Simulation summary

[r²SCAN+rVV10] NbHgRb₂Br₆ (space group R3̄m, rhombohedral): μ_0M_s = 0.028 T
[r²SCAN+U+rVV10] PbFeTe₂O₆ (space group C2/c, monoclinic): μ_0M_s = 0.27 T
[r²SCAN] Co₄Nb₅P₄ (space group I4/m, tetragonal): μ_0M_s = 0.32 T, spin polarization ratio at the Fermi level = -19 %
[r²SCAN+U] Sr2MnRhO6 (space group I4/m): μ_0M_s = 0.43 T, spin polarization ratio at the Fermi level = -68 %
[r²SCAN] AgCe₃GeS₇ (space group P6₃, hexagonal): μ_0M_s = 0.13 T
[r²SCAN] NbCoAs (space group Pnma): μ_0M_s = 0.23 T, spin polarization ratio at the Fermi level = 6 %
[r²SCAN] TiMn₄S₈ (space group R3̄m, rhombohedral): μ_0M_s = 0.29 T, spin polarization ratio at the Fermi level = 99 %
[r²SCAN+U] UKRb₂Cl₆ (space group C2/m, monoclinic): μ_0M_s = 0.099 T
[r²SCAN] Ti₂Np₂O₅S₂ (space group I4/mmm, tetragonal): μ_0M_s = 0.54 T
[r²SCAN] Ir₂UGd (space group P2₁/m, monoclinic): μ_0M_s = 1.23 T, spin polarization ratio at the Fermi level = 33 %
[r²SCAN] Sc4MnPt5 (space group P4/mmm): μ_0M_s = 0.32 T, spin polarization ratio at the Fermi level = -7 %
[r²SCAN+U+rVV10] MnSrRbCl₅ (space group C2/c, monoclinic): μ_0M_s = 0.23 T